Calculations on P on Si's site at the C core of the basal 90° Shockley partial in SiC (P63mc) (4H polytype, Burgers vector 1/3⟨1-100⟩, line along ⟨11-20⟩, glide plane (0001), core structure: glide set, with the double-period reconstruction, one defect per 12.3 Å of line) with dielectric-dependent r2SCAN hybrid on r2SCAN geometries (remark: the same calculation in r2SCAN missed its lab check in Si) yield a segregation energy to the dislocation for charge state +1, sign chosen so that positive means attraction of 0.35 eV. With transition-state theory on r2SCAN+rVV10, we obtain for the reaction MoO2Cl2 → MoO2Cl* + Cl* at a full inhibitor layer of trimethoxy(propyl)silane (bound by Si(nPr)(OMe)3 → SiC5H13O2* + CH2O* + ½ H2; 2.0 per nm²) on clean (110) surface of tungsten (cell footprint 1.48 nm², gas pressure set to 10 Pa) (remark: not checked against measurements; the adsorbed precursor is ionized, so this holds only at about one per cell; the inhibitors move aside, over an unknown barrier; the product can fall back, so it assumes a further step that takes 1 s; with estimated vibrations) a log10(net TOF / s⁻¹) at 250 °C, without competing reactions of 4.2, a log10(net TOF / s⁻¹) at 400 °C, without competing reactions of 3.5 and a log10(net TOF / s⁻¹) at 550 °C, without competing reactions of 0.4.